Simulation summary

Calculations on fluorite-type AuIn$_2$ with r²SCAN yield a density of 9.99 g/cc, an E$_{hull}$ (compound itself excluded from the hull) of -60 meV/atom, an E$_{coh}$ per atom of 3.05 eV atom⁻¹ and a total DOS at the Fermi energy of 0.33 per eV per atom. As measured, it has a density of 10.3 g/cm³.
Calculations on the Zr-Cu-Al compound Zr$_6$Cu$_{16}$Al$_7$ (Fm$\bar{3}$m) with r²SCAN yield a density of 6.97 g/cc, an E$_{hull}$ (compound itself excluded from the hull) of -35 meV/atom, an E$_{coh}$ per atom of 4.58 eV atom⁻¹ and a total DOS at the Fermi energy of 0.39 per eV per atom.